Simulation summary

## CuHgPS4 [I-4]
r²SCAN results
energy release (−ΔE) on reactive uptake of O$_2$: 5.07 eV per molecule
first-step gravimetric O$_2$ capacity: 6.3 %

## HgZn$_3$S$_4$ [I$\bar{4}$2m]
r²SCAN results
energy release (−ΔE) on reactive uptake of O$_2$: 3.72 eV per molecule
first-step gravimetric O$_2$ capacity: 36.6 %